Simulation summary

Calculations on a free-standing 2D crystal of GeBiSbTe4 (R3m) (2 layers) with rev-vdW-DF2 (remark: doubtful) yield an E$_{vac}$ − E$_{F}$ of 5.37 eV. With PBE0@PBE, we obtain for a sheet of ordered Sn$_{0.5}$Ge$_{0.5}$Se (Pmc2$_{1}$) (number of layers: 2) a theoretical band-gap energy of 1.74 eV.